{"formula": "Cs4Pa3Se12U", "sg": "Im-3m", "xc": "r2SCAN+rVV10", "calculated band gap with spin-orbit coupling [eV]": 0.47}
{"formula": "CaMg30SnO32", "sg": "P4/mmm", "xc": "r2SCAN", "calculated band gap with spin-orbit coupling [eV]": 2.44}
{"formula": "CuAu3", "sg": "I4/mmm", "xc": "r2SCAN", "calculated band gap with spin-orbit coupling [eV]": 0.00, "observed": "CuAu3 (ordered L1_2, Pm-3m): band gap 0 eV (metallic, no gap)"}
{"formula": "CaGaPtY", "sg": "Amm2", "xc": "r2SCAN", "calculated band gap with spin-orbit coupling [eV]": 0.00}